DFT results

Calculations on CrAl$_{7}$Be$_{4}$O$_{16}$ (Pm) with r2SCAN+U yield a net spin moment of 0.00 μB per atom.

With r2SCAN+rVV10, we obtain for yttrium tritelluride (I4$_{1}$/amd) a net spin moment of 0.00 μB per atom.

With r2SCAN+rVV10, we obtain for Sn$_{4}$Cu$_{8}$Mg$_{8}$LiGe$_{4}$ (F$\bar{4}$3m) an E$_{form}$ of -0.18 eV/atom.

Calculations on V$_{2}$TiO$_{7}$ (Pa$\bar{3}$) with r2SCAN+U+rVV10 yield a mass per unit volume of 2.80 g/cm3 and an energy relative to competing phases of 14 meV atom⁻¹.

With r2SCAN+D4, we obtain for Au$_{2}$Li$_{4}$Te$_{3}$ (P$\bar{3}$m1) a net spin moment of 0.00 μB per atom.

Calculations on TlGeTaO$_{5}$ (Pna2$_{1}$) with HSE yield a calculated E$_{g}$^dir of 4.99 eV and a bandgap calculated with spin–orbit coupling (SOC) of 4.87 eV.

Calculations on RaSrCu4O8 (Cmmm) with HSE yield a net spin moment of 0.00 μB per atom.

With r²SCAN, we obtain for Al$_{5}$ScN$_{5}$ (P3m1) an average volume per atom of 11.8 A^3/atom.

With r2SCAN+U, we obtain for Ni$_{5}$Mg$_{8}$O$_{14}$ (P$\bar{1}$) an E$_{form}$ of -2.23 eV/atom.

With Boltzmann equation in r2SCAN+U, we obtain for Ni$_{2}$Tl$_{2}$O$_{7}$ (Imma) a proportion of κ$_{lat}$ due to intermode phonon tunnelling at room temperature (Boltzmann transport, r²SCAN+U) of 32.76 %, a lattice thermal conductivity anisotropy κ$_{max}$/κ$_{min}$ at room temperature (r2SCAN+U, BTE) of 1.56, a lowest directional κ$_{L}$ at room temperature (r2SCAN+U, phonon BTE) of 1.25 W/m·K, an average phonon linewidth-to-frequency ratio at room temperature from the Boltzmann transport equation with r2SCAN+U of 5.99 % and a κ$_{l}$,avg (300 K, phonon BTE, r2SCAN+U) of 1.63 W/m·K.

Calculations on MnTiGeO5 (Pnma) with r2SCAN+U yield a shear modulus μ of 50 GPa and a Young's modulus of 133 GPa.

With r2SCAN+rVV10, we obtain for a (001)-oriented AlIn$_{2}$Sb$_{3}$ surface (I$\bar{4}$m2) a surface energy of 0.73 J/m^2.